Calculated properties

According to r²SCAN with half a core hole, an O atom (neighbours Zn at 1.92 Å (which has 4 O), In at 2.03 Å (5 O), In at 2.08 Å (6 O)) in amorphous indium zinc oxide with an atomic In:Zn ratio of 1:2 (defect-free quenched configuration #2, spectral broadening 1 eV, measured ZnO peak used as the energy calibration standard) (remark: such values missed their lab check; a learned potential made the glass) has a rising-edge energy at 0.25 Mb in the O K-edge absorption spectrum of 531.14 eV, an O K-edge XAS centroid (528–548 eV) of 538.61 eV, a photon energy of the 1st of 3 absorption maxima at the oxygen K edge of 533.1 eV, an O K-edge photoabsorption peak location (no. 2 of 3) of 536.8 eV and a hν at O K-edge XAS peak 3 of 3 of 539.9 eV.
At the r²SCAN with half a core hole level, an O atom (neighbours Zn at 2.09 Å (which has 4 O), In at 2.11 Å (5 O), Zn at 2.27 Å (5 O), In at 2.28 Å (6 O)) in amorphous oxide with a metal composition of In:Ga:Zn = 2:1:1 (defect-free quenched configuration #5, spectral broadening 1 eV, measured ZnO peak used as the energy calibration standard) (remark: such values missed their lab check; a learned potential made the glass) shows a rising-edge energy at 0.25 Mb in the O K-edge absorption spectrum of 530.76 eV, an O K-edge XAS centroid (528–548 eV) of 538.07 eV, a photon energy of the 1st of 2 absorption maxima at the oxygen K edge of 534.2 eV and an O K-edge photoabsorption peak location (no. 2 of 2) of 537.8 eV.
At the LAK with a full core hole on r²SCAN geometries level, an O atom (neighbours Zn at 2.01 Å (which has 4 O), Zn at 2.10 Å (4 O), In at 2.13 Å (4 O), In at 2.28 Å (6 O); 2.85 Å from the defect) at an O vacancy (charge 0; the missing O was bonded to 1 In, 1 Ga and 2 Zn; nearest metals Ga at 1.6 Å, Zn at 1.8 Å, In at 2.2 Å, Zn at 2.6 Å and Ga at 3.5 Å) in InGaZnO4 (amorphous, low density, 5.53 g/cm³) (1 eV smearing, energy calibration from the experimental ZnO peak position) (remark: such values missed their lab check; a learned potential made the glass) shows a rising-edge energy at 0.25 Mb in the O K-edge absorption spectrum of 531.44 eV, an O K-edge XAS centroid (528–548 eV) of 537.99 eV, a photon energy of the 1st of 4 absorption maxima at the oxygen K edge of 532.6 eV, an O K-edge photoabsorption peak location (no. 2 of 4) of 534.4 eV, a hν at O K-edge XAS peak 3 of 4 of 538.1 eV and a location of the 4th of 4 maxima in the O K-edge absorption cross-section of 541.9 eV.
At the r²SCAN with half a core hole level, an O atom (neighbours Zn at 1.97 Å (which has 4 O), Zn at 1.97 Å (4 O), Ga at 2.00 Å (5 O), Zn at 2.08 Å (4 O); 2.56 Å from the defect) at an O vacancy (charge +2; the missing O was bonded to 4 Zn; nearest metals Zn at 1.9 Å, Zn at 2.2 Å, Zn at 2.4 Å, Zn at 2.7 Å and Zn at 2.9 Å) in amorphous oxide with a metal composition of In:Ga:Zn = 1:1:2 (1 eV smearing, energy calibration from the experimental ZnO peak position) (remark: such values missed their lab check; a learned potential made the glass) shows a rising-edge energy at 0.25 Mb in the O K-edge absorption spectrum of 531.82 eV, an O K-edge XAS centroid (528–548 eV) of 538.82 eV, a photon energy of the 1st of 2 absorption maxima at the oxygen K edge of 535.4 eV and an O K-edge photoabsorption peak location (no. 2 of 2) of 538.1 eV.
At the r²SCAN with half a core hole level, an O atom (neighbours In at 2.08 Å (which has 5 O), In at 2.12 Å (6 O), In at 2.15 Å (6 O), In at 2.18 Å (6 O)) in amorphous In-Ga-Zn oxide (In:Ga:Zn = 3:2:1) (defect-free, quenched sample 8, 1 eV broadening, energy scale calibrated to ZnO's measured peak) (remark: such values missed their lab check; a learned potential made the glass) shows a rising-edge energy at 0.25 Mb in the O K-edge absorption spectrum of 531.84 eV, an O K-edge XAS centroid (528–548 eV) of 538.90 eV, a photon energy of the 1st of 2 absorption maxima at the oxygen K edge of 533.7 eV and an O K-edge photoabsorption peak location (no. 2 of 2) of 537.4 eV.
At the r²SCAN with a full core hole level, an O atom (neighbours Ga at 1.86 Å (which has 4 O), Zn at 1.98 Å (4 O), Zn at 2.00 Å (5 O)) in amorphous gallium zinc oxide with an atomic Ga:Zn ratio of 2:1 (defect-free quenched configuration #3, spectral broadening 1 eV, measured ZnO peak used as the energy calibration standard) (remark: such values missed their lab check; a learned potential made the glass) shows a rising-edge energy at 0.25 Mb in the O K-edge absorption spectrum of 531.87 eV, an O K-edge XAS centroid (528–548 eV) of 538.58 eV, a photon energy of the 1st of 4 absorption maxima at the oxygen K edge of 533.8 eV, an O K-edge photoabsorption peak location (no. 2 of 4) of 536.2 eV, a hν at O K-edge XAS peak 3 of 4 of 538.6 eV and a location of the 4th of 4 maxima in the O K-edge absorption cross-section of 543.7 eV.
According to r²SCAN with half a core hole, an O atom (neighbours Ga at 1.84 Å (which has 4 O), Ga at 1.84 Å (4 O), Zn at 2.06 Å (4 O); 2.35 Å from the defect) at an O vacancy (charge +2; the missing O was bonded to 3 Ga and 1 Zn; nearest metals Zn at 2.3 Å, Ga at 2.4 Å, Ga at 2.5 Å, Ga at 2.6 Å and Ga at 3.2 Å) in amorphous gallium zinc oxide with an atomic Ga:Zn ratio of 5:1 (1 eV smearing, energy calibration from the experimental ZnO peak position) (remark: such values missed their lab check; a learned potential made the glass; includes a lasting rearrangement of the glass) has a rising-edge energy at 0.25 Mb in the O K-edge absorption spectrum of 532.69 eV, an O K-edge XAS centroid (528–548 eV) of 539.07 eV, a photon energy of the 1st of 3 absorption maxima at the oxygen K edge of 534.6 eV, an O K-edge photoabsorption peak location (no. 2 of 3) of 538.1 eV and a hν at O K-edge XAS peak 3 of 3 of 542.9 eV.
According to r²SCAN with a full core hole, an O atom (neighbours Zn at 2.00 Å (which has 4 O), Zn at 2.02 Å (4 O), In at 2.21 Å (5 O), In at 2.34 Å (6 O)) in amorphous oxide with a metal composition of In:Ga:Zn = 1:1:4 (defect-free quenched configuration #5, spectral broadening 1 eV, measured ZnO peak used as the energy calibration standard) (remark: such values missed their lab check; a learned potential made the glass) has a rising-edge energy at 0.25 Mb in the O K-edge absorption spectrum of 531.64 eV, an O K-edge XAS centroid (528–548 eV) of 538.05 eV, a photon energy of the 1st of 2 absorption maxima at the oxygen K edge of 533.2 eV and an O K-edge photoabsorption peak location (no. 2 of 2) of 536.7 eV.
At the r²SCAN with half a core hole level, an O atom (of a hydroxyl; neighbours Ga at 1.98 Å (which has 5 O), In at 2.03 Å (4 O); H at 0.990 Å; 0.99 Å from the defect) at interstitial H (charge +1; as a hydroxyl; nearest metals In at 2.4 Å, Ga at 2.4 Å, Ga at 2.5 Å, In at 2.6 Å and In at 3.8 Å) in amorphous indium gallium oxide with an atomic In:Ga ratio of 1:1 (1 eV smearing, energy calibration from the experimental ZnO peak position) (remark: such values missed their lab check; a learned potential made the glass) shows a rising-edge energy at 0.25 Mb in the O K-edge absorption spectrum of 532.59 eV, an O K-edge XAS centroid (528–548 eV) of 540.45 eV, a photon energy of the 1st of 4 absorption maxima at the oxygen K edge of 533.6 eV, an O K-edge photoabsorption peak location (no. 2 of 4) of 538.4 eV, a hν at O K-edge XAS peak 3 of 4 of 540.4 eV and a location of the 4th of 4 maxima in the O K-edge absorption cross-section of 544.5 eV.
At the LAK with a full core hole on r²SCAN geometries level, an O atom (neighbours Ga at 1.84 Å (which has 4 O), Ga at 1.96 Å (5 O), In at 2.12 Å (5 O)) in amorphous indium gallium oxide with an atomic In:Ga ratio of 1:5 (defect-free quenched configuration #7, spectral broadening 1 eV, measured ZnO peak used as the energy calibration standard) (remark: such values missed their lab check; a learned potential made the glass) shows a rising-edge energy at 0.25 Mb in the O K-edge absorption spectrum of 532.07 eV, an O K-edge XAS centroid (528–548 eV) of 538.68 eV, a photon energy of the 1st of 3 absorption maxima at the oxygen K edge of 535.0 eV, an O K-edge photoabsorption peak location (no. 2 of 3) of 537.0 eV and a hν at O K-edge XAS peak 3 of 3 of 539.3 eV.
According to LAK with a full core hole on r²SCAN geometries, an O atom (neighbours In at 2.11 Å (which has 6 O), In at 2.13 Å (6 O), In at 2.20 Å (5 O), In at 2.35 Å (6 O); 2.3 Å from the defect) at an O vacancy (charge +2; the missing O was bonded to 4 In; nearest metals In at 2.1 Å, In at 2.3 Å, In at 2.6 Å, In at 2.7 Å and In at 3.3 Å) in In2O3 (amorphous) (1 eV smearing, energy calibration from the experimental ZnO peak position) (remark: such values missed their lab check; a learned potential made the glass) has a rising-edge energy at 0.25 Mb in the O K-edge absorption spectrum of 531.39 eV, an O K-edge XAS centroid (528–548 eV) of 538.40 eV, a photon energy of the 1st of 4 absorption maxima at the oxygen K edge of 533.7 eV, an O K-edge photoabsorption peak location (no. 2 of 4) of 538.0 eV, a hν at O K-edge XAS peak 3 of 4 of 540.1 eV and a location of the 4th of 4 maxima in the O K-edge absorption cross-section of 543.5 eV.
According to r²SCAN with a full core hole, an O atom (neighbours In at 2.09 Å (which has 5 O), In at 2.15 Å (5 O), In at 2.18 Å (6 O)) in amorphous In-Ga-Zn oxide (In:Ga:Zn = 10:1:1) (defect-free, quenched sample 1, 1 eV broadening, energy scale calibrated to ZnO's measured peak) (remark: such values missed their lab check; a learned potential made the glass) has a rising-edge energy at 0.25 Mb in the O K-edge absorption spectrum of 531.22 eV, an O K-edge XAS centroid (528–548 eV) of 538.32 eV, a photon energy of the 1st of 2 absorption maxima at the oxygen K edge of 532.9 eV and an O K-edge photoabsorption peak location (no. 2 of 2) of 540.0 eV.
At the LAK with a full core hole on r²SCAN geometries level, an O atom (neighbours Ga at 1.85 Å (which has 4 O), Ga at 1.87 Å (4 O), Ga at 1.93 Å (4 O)) in Ga2O3 (amorphous) (defect-free quenched configuration #6, spectral broadening 1 eV, measured ZnO peak used as the energy calibration standard) (remark: such values missed their lab check; a learned potential made the glass) shows a rising-edge energy at 0.25 Mb in the O K-edge absorption spectrum of 533.13 eV, an O K-edge XAS centroid (528–548 eV) of 538.74 eV, a photon energy of the 1st of 3 absorption maxima at the oxygen K edge of 534.5 eV, an O K-edge photoabsorption peak location (no. 2 of 3) of 537.0 eV and a hν at O K-edge XAS peak 3 of 3 of 543.0 eV.
At the r²SCAN with half a core hole level, an O atom (neighbours In at 2.02 Å (which has 4 O), In at 2.12 Å (6 O), In at 2.18 Å (6 O)) in amorphous indium zinc oxide with an atomic In:Zn ratio of 5:1 (defect-free quenched configuration #1, spectral broadening 1 eV, measured ZnO peak used as the energy calibration standard) (remark: such values missed their lab check; a learned potential made the glass) shows a rising-edge energy at 0.25 Mb in the O K-edge absorption spectrum of 531.03 eV, an O K-edge XAS centroid (528–548 eV) of 538.33 eV, a photon energy of the 1st of 2 absorption maxima at the oxygen K edge of 533.1 eV and an O K-edge photoabsorption peak location (no. 2 of 2) of 537.9 eV.
According to LAK with a full core hole on r²SCAN geometries, an O atom (of a hydroxyl; neighbours Ga at 1.91 Å (which has 4 O), Zn at 2.02 Å (4 O), In at 2.53 Å (5 O); H at 0.975 Å; 0.98 Å from the defect) at interstitial H (charge +1; as a hydroxyl; nearest metals Ga at 2.4 Å, Zn at 2.5 Å, Ga at 2.9 Å, In at 3.0 Å and In at 3.0 Å) in amorphous oxide with a metal composition of In:Ga:Zn = 1:3:2 (1 eV smearing, energy calibration from the experimental ZnO peak position) (remark: such values missed their lab check; a learned potential made the glass) has a rising-edge energy at 0.25 Mb in the O K-edge absorption spectrum of 534.20 eV, an O K-edge XAS centroid (528–548 eV) of 539.19 eV and an O K-edge XAS peak position (only peak) of 536.9 eV.
According to r²SCAN with half a core hole, an O atom (neighbours Ga at 1.84 Å (which has 4 O), Zn at 2.01 Å (3 O), Zn at 2.07 Å (4 O), In at 2.23 Å (6 O); 2.29 Å from the defect) at an O vacancy (charge +2; the missing O was bonded to 1 Ga and 2 Zn; nearest metals Zn at 2.0 Å, Ga at 2.4 Å, Zn at 2.7 Å, Zn at 2.8 Å and Ga at 3.3 Å) in amorphous oxide with a metal composition of In:Ga:Zn = 2:1:3 (1 eV smearing, energy calibration from the experimental ZnO peak position) (remark: such values missed their lab check; a learned potential made the glass; includes a lasting rearrangement of the glass) has a rising-edge energy at 0.25 Mb in the O K-edge absorption spectrum of 532.22 eV, an O K-edge XAS centroid (528–548 eV) of 538.94 eV, a photon energy of the 1st of 3 absorption maxima at the oxygen K edge of 533.6 eV, an O K-edge photoabsorption peak location (no. 2 of 3) of 537.6 eV and a hν at O K-edge XAS peak 3 of 3 of 546.4 eV.
At the r²SCAN with half a core hole level, an O atom (neighbours Ga at 1.85 Å (which has 4 O), Ga at 1.88 Å (4 O), Ga at 1.91 Å (4 O)) in amorphous gallium zinc oxide with an atomic Ga:Zn ratio of 1:1 (defect-free quenched configuration #7, spectral broadening 1 eV, measured ZnO peak used as the energy calibration standard) (remark: such values missed their lab check; a learned potential made the glass) shows a rising-edge energy at 0.25 Mb in the O K-edge absorption spectrum of 533.41 eV, an O K-edge XAS centroid (528–548 eV) of 539.19 eV and an O K-edge XAS peak position (only peak) of 537.9 eV.
According to LAK with a full core hole on r²SCAN geometries, an O atom (neighbours Ga at 1.81 Å (which has 4 O), Zn at 1.99 Å (4 O), In at 2.17 Å (5 O); 2.47 Å from the defect) at an O vacancy (charge +2; the missing O was bonded to 2 In, 1 Ga and 1 Zn; nearest metals Zn at 2.3 Å, In at 2.5 Å, In at 2.7 Å, Ga at 2.9 Å and In at 3.1 Å) in amorphous oxide with a metal composition of In:Ga:Zn = 3:1:1 (1 eV smearing, energy calibration from the experimental ZnO peak position) (remark: such values missed their lab check; a learned potential made the glass) has a rising-edge energy at 0.25 Mb in the O K-edge absorption spectrum of 531.62 eV, an O K-edge XAS centroid (528–548 eV) of 538.58 eV, a photon energy of the 1st of 4 absorption maxima at the oxygen K edge of 533.1 eV, an O K-edge photoabsorption peak location (no. 2 of 4) of 537.0 eV, a hν at O K-edge XAS peak 3 of 4 of 538.8 eV and a location of the 4th of 4 maxima in the O K-edge absorption cross-section of 546.4 eV.
According to LAK with a full core hole on r²SCAN geometries, an O atom (neighbours In at 2.06 Å (which has 6 O), In at 2.08 Å (5 O), Zn at 2.09 Å (5 O), Zn at 2.20 Å (5 O)) in amorphous oxide with a metal composition of In:Ga:Zn = 2:1:2 (defect-free quenched configuration #5, spectral broadening 1 eV, measured ZnO peak used as the energy calibration standard) (remark: such values missed their lab check; a learned potential made the glass) has a rising-edge energy at 0.25 Mb in the O K-edge absorption spectrum of 531.38 eV, an O K-edge XAS centroid (528–548 eV) of 538.49 eV, a photon energy of the 1st of 3 absorption maxima at the oxygen K edge of 534.6 eV, an O K-edge photoabsorption peak location (no. 2 of 3) of 537.9 eV and a hν at O K-edge XAS peak 3 of 3 of 540.6 eV.
At the r²SCAN with a full core hole level, an O atom (neighbours Zn at 1.88 Å (which has 3 O), In at 2.04 Å (6 O), In at 2.13 Å (5 O)) in amorphous indium zinc oxide with an atomic In:Zn ratio of 2:1 (defect-free quenched configuration #6, spectral broadening 1 eV, measured ZnO peak used as the energy calibration standard) (remark: such values missed their lab check; a learned potential made the glass) shows a rising-edge energy at 0.25 Mb in the O K-edge absorption spectrum of 531.26 eV, an O K-edge XAS centroid (528–548 eV) of 538.43 eV, a photon energy of the 1st of 3 absorption maxima at the oxygen K edge of 532.9 eV, an O K-edge photoabsorption peak location (no. 2 of 3) of 536.3 eV and a hν at O K-edge XAS peak 3 of 3 of 540.3 eV.
According to LAK with a full core hole on r²SCAN geometries, an O atom (neighbours Ga at 1.84 Å (which has 4 O), Ga at 1.91 Å (5 O), In at 2.22 Å (5 O); 2.49 Å from the defect) at an O vacancy (charge 0; the missing O was bonded to 1 In and 2 Ga; nearest metals Ga at 1.5 Å, In at 1.9 Å, Ga at 2.4 Å, Ga at 3.3 Å and Ga at 3.7 Å) in amorphous oxide with a metal composition of In:Ga:Zn = 2:3:1 (1 eV smearing, energy calibration from the experimental ZnO peak position) (remark: such values missed their lab check; a learned potential made the glass) has a rising-edge energy at 0.25 Mb in the O K-edge absorption spectrum of 531.94 eV, an O K-edge XAS centroid (528–548 eV) of 538.48 eV, a photon energy of the 1st of 3 absorption maxima at the oxygen K edge of 533.5 eV, an O K-edge photoabsorption peak location (no. 2 of 3) of 535.9 eV and a hν at O K-edge XAS peak 3 of 3 of 539.3 eV.
According to LAK with a full core hole on r²SCAN geometries, an O atom (neighbours In at 2.06 Å (which has 6 O), In at 2.06 Å (7 O), In at 2.08 Å (6 O)) in amorphous indium gallium oxide with an atomic In:Ga ratio of 2:1 (defect-free quenched configuration #7, spectral broadening 1 eV, measured ZnO peak used as the energy calibration standard) (remark: such values missed their lab check; a learned potential made the glass) has a rising-edge energy at 0.25 Mb in the O K-edge absorption spectrum of 531.39 eV, an O K-edge XAS centroid (528–548 eV) of 538.44 eV, a photon energy of the 1st of 4 absorption maxima at the oxygen K edge of 532.9 eV, an O K-edge photoabsorption peak location (no. 2 of 4) of 535.2 eV, a hν at O K-edge XAS peak 3 of 4 of 538.8 eV and a location of the 4th of 4 maxima in the O K-edge absorption cross-section of 546.9 eV.
According to r²SCAN with a full core hole, a hydroxyl's O at interstitial H (charge +1) in amorphous indium gallium oxide with an atomic In:Ga ratio of 3:1 (remark: such values missed their lab check; a learned potential made the glass; some sites aren't minima in HSE06; some sites include a lasting rearrangement of the glass) has a mean of 33 site-resolved O K-edge NEXAFS onsets (threshold of 0.25 Mb, spectra broadened by 1 eV and calibrated to the experimental peak of ZnO) of 533.40 eV, a photon energy at which the O K-edge absorption cross-section rises to 0.25 Mb (lowest of 33 sites, 1 eV broadening, calibrated on the experimental ZnO peak) of 532.73 eV, a highest O K-edge XAS onset energy among 33 sites (at a cross section of 0.25 Mb, broadened by 1 eV, aligned to the experimental ZnO peak) of 534.31 eV, a variability (1 SD) of the O K-edge absorption threshold across 33 sites of 0.38 eV, an onset energy of oxygen K-shell absorption (0.25 Mb crossing, 1 eV spectral broadening, calibrated with the measured ZnO peak, average of the 9 atoms with bonds to 2 In and 1 Ga) of 533.63 eV and a mean O K-edge NEXAFS onset of the 17 sites having 3 In as bonded neighbours (threshold of 0.25 Mb, spectra broadened by 1 eV and calibrated to the experimental peak of ZnO) of 533.24 eV.